Simulation summary

Formula	Space group	Case	Method	E_surf [J/m²]
dirhodium trioxide (Rh₂O₃)	No. 167	(0001) face, film thickness 9.3 Å	PET-OMat-S+D3(BJ) (machine-learned potential)	1.7